At the SevenNet-0 (machine-learned potential) level, W3MoGe2Si6 (C2/m) shows an E_form of -0.35 eV atom⁻¹.
At the LAK level, a SSn(110) slab (#87) (slab thickness = 11.8 Å) (remark: doubtful: it includes the strain energy of another functional's geometry) shows a surface energy γ of 0.11 J/m^2.
At the DFT-LDA level, Si(Ge)^× (site 6 of 7) in Ge7SiSn8 (#156) (pure-element reservoirs, 48-atom supercell) (remark: doubtful: it includes the strain energy of another functional's geometry) shows an E_f of 0.27 eV.
According to rev-vdW-DF2, Mo(Nb) (3-fold site) in C3HfNb2W (#160) (on 1 of 14 sublattice sites) (remark: doubtful: it includes the strain energy of another functional's geometry) has a substitutional energy of 0.35 eV.
According to vdW-DF2, CuNi3Sn2Sb (Cm) has a density of electronic states g(E) within roughly 0.4 eV on either side of the Fermi level of 0.456 states/eV per atom.
At the DFT-LDA level, the (001) surface plane of bromargyrite (AgBr) (slab thickness = 14.2 Å) shows an electron affinity χ of 5.22 eV. Experimentally, AgBr (Fm-3m) has an electron affinity of 3.5 eV (p-type).
At the r²SCAN-L level, F(i)^× in F6GaNa3 (#148) (simulation box of 30 atoms) shows a total spin moment ms of the cell of 1 μ_B and a maximum local spin moment of 0.548 μ_B.
According to SOGGA, a N3ScY2(11-20) slab (#164) (slab thickness = 10.0 Å) (remark: doubtful: it includes the strain energy of another functional's geometry) has a surface energy γ of 2.33 J/m^2.
At the r²SCANh level, Fe(Ge) in GeNbO6Sc (#102) (dopant: Fe, 12.5%) shows a calculated maximum gap around the Fermi energy of 1.826 eV, a calculated E_LUMO − E_HOMO of 1.826 eV, a total spin moment ms of the cell of 4 μ_B and a maximum local spin moment of 3.389 μ_B.
According to MS-PBEl, Ga2PdSiSr (#5) has a volume of 19.6 Å³ per atom.
At the PET-OMat-S (machine-learned potential) level, InAl3P4 (Pmm2) shows an arithmetic mean of the Voigt and Reuss shear moduli of 42.58 GPa, a Young's modulus E in the Hill approximation of 107.6 GPa, a Poisson's ratio νH in the Hill approximation of 0.264, an estimated Vickers hardness (empirical correlation) of 6.429 GPa, a polycrystalline longitudinal sound velocity of 6.649 km s⁻¹ and a transverse elastic wave velocity in the polycrystal of 3.766 km s⁻¹.
At the vdW-DF-cx level, Mn(Sb) in Cu3SbSe4 (#121) (on 1 of 4 sublattice sites) shows a density of electronic states g(E) within roughly 0.4 eV on either side of the Fermi level of 0.459 states/eV per atom, a spin polarisation of the electronic states near the Fermi level of 8.05 %, a total spin moment ms of the cell of 3.105 μ_B and a maximum local spin moment of 3.634 μ_B.
At the r2SCAN meta-GGA level, Ge3Zr5 (#69) shows an a of 10.04 angstrom, a cell length b of 10.04 angstrom and a cell length c of 12.54 angstrom.
At the DFT-LDA level, Au(In) (site 1 of 2) in monoclinic InO4V (#12) (on 1 of 4 sublattice sites) shows a calculated E_LUMO − E_HOMO of 0.332 eV.
At the GAM level, an Ag2Ga2SSe3(100) slab (#5) (slab thickness = 16.3 Å) shows a calculated lowest direct bandgap of 1.267 eV.
According to r²SCAN+D3(BJ)-ATM, H(i)^× in BP2Ti6 (#189) (pure-element reservoirs, 27-atom supercell) has an E_f of -0.20 eV.
At the DFT (PBEsol) level, Sr2Pd3 (Cmce) shows a volume of 22.7 Å³ per atom.
According to OFR2, TaTiW (#156) (remark: doubtful: it includes the strain energy of another functional's geometry) has an E_form of -0.04 eV atom⁻¹.
At the SCAN+rVV10 level, an InSnZn(110) slab (#216) (slab thickness = 18.6 Å) shows a density of electronic states g(E) within roughly 0.2 eV on either side of the Fermi level of 0.438 states/eV per atom.
At the SevenNet-0 (machine-learned potential) level, the (0001) surface of La2Pd6B (P-3m1) (10.6 Å film) shows a surface energy γ of 0.62 J/m^2.
At the DFT (PBEsol) level, Ti3Ru2Sn3 (P-62m) shows a second-order elastic constant C33 of 253.2 GPa, a second-order elastic constant C44 of 64.28 GPa, a Poisson's ratio νH in the Hill approximation of 0.300, a polycrystalline longitudinal sound velocity of 5.271 km s⁻¹, a transverse elastic wave velocity in the polycrystal of 2.817 km s⁻¹ and a Debye temperature from elastic constants of 361.7 K.
At the B3PW91 level, In2S3Se2 (#12) shows a calculated energy band gap of 1.77 eV.
According to r2SCAN meta-GGA, Al2CuHf2Ni3 (#156) has an a of 4.085 angstrom, a cell length c of 7.972 angstrom, a calculated density of 9.378 g/cm³, a ⟨dNN⟩ of 2.492 angstrom and a shortest nearest-neighbor distance of 2.415 angstrom.
At the HISS level, a Cu5Rh(110) slab (#123) (slab thickness = 11.0 Å) (remark: doubtful: it includes the strain energy of another functional's geometry) shows a surface energy γ of 1.57 J/m^2.